First-principles data

Crystal & Symmetry & System & Theory & Remark & Result \\
\hline
InOW & P-1 & - & r2SCAN meta-GGA & - & ΔH_f -0.98 eV per atom \\
CoO6Sc2Zr & Pcca & - & r2SCAN+U & the magnetic order is undecided & magnetic moment per atom 0.00 Bohr magnetons per atom \\
YAu4P2F & Pmmn & - & r2SCAN+rVV10 & - & magnetic moment per atom 0.00 Bohr magnetons per atom \\
SrNi4ZnP3 & Cmcm & - & r2SCAN meta-GGA & - & G 53 GPa; Young's modulus 140 GPa \\
AsBa2 & I4_1/amd & - & r2SCAN meta-GGA & the magnetic order is undecided & magnetic moment per atom 0.28 Bohr magnetons per atom \\
Be4P2Te & I-4m2 & - & HSE06 hybrid DFT & - & calculated band gap 1.40 eV \\
FeGaGe3Ni3 & Pm & double counting: fixed, bands: r2scan, kelvin: 600 & r2SCAN+DMFT at 600 K with a fixed double counting & - & relative DMFT spectral weight of the magnetic ions at the poorer gap edge (taken as 0 for no gap or a gap set by a wide band) 0.00 % \\
Hf3O4 & Cmc2_1 & - & r2SCAN meta-GGA & - & ΔH_f -3.19 eV per atom \\